Calculated properties

Cs2CdS2 in Ibam, neutral S interstitial, 50-atom cell | PBEsol | calculated widest gap in the density of states around E$_F$: 2.242 eV | calculated HOMO-LUMO energy gap ΔE$_{HL}$: 2.242 eV
RbKCdO$_2$ (rubidium potassium cadmium oxide) in I4mm, #107, (100) face, 8.0 Å thin film | HSE06 | average nearest-neighbor distance ⟨d$_{NN}$⟩: 2.210 Å | z$_{max}$ − z$_{min}$ of the slab's atomic positions: 6.522 Å | shortest interatomic contact: 1.955 Å
WAlO4 in C2/m, Na substituting for Al, 1 in 6 | HSE06 (remark: doubtful: it includes the strain energy of another functional's geometry) | substitutional energy: 3.85 eV
Pd-Ni compound Pd$_2$Ni in C2/m, #12, Ag on the Pd site (12-fold site), 1 out of 24 | r2SCAN | substitutional energy: 0.29 eV
SiSbTe₃ in R3̄ | r2SCAN+rVV10 | V/N: 32.4 A^3/atom
RbMgCrF$_6$ (rubidium magnesium chromium fluoride) in P312, #149 | SevenNet-0 (machine-learned potential) | elastic stiffness constant C$_{44}$: 10.93 GPa | ν$_H$: 0.304 | aggregate compressional wave velocity V$_P$: 4.067 km/s | transverse elastic wave velocity in the polycrystal: 2.158 km/s | Θ$_D$ (elastic): 279.5 K
W-Ru-Ni compound W$_2$RuNi in P4/mmm, #123, Ir on the Ru site, 1 out of 8 | vdW-DF-C09 | density of states N(E) averaged over approximately E$_F$ ± 0.4 eV: 0.601 states/eV per atom
HgZn3S3Te in P3m1, Se substituting for S (next to 3 Hg and 1 Zn), 1 in 12 | LDA (remark: doubtful: it includes the strain energy of another functional's geometry) | substitutional energy: 0.39 eV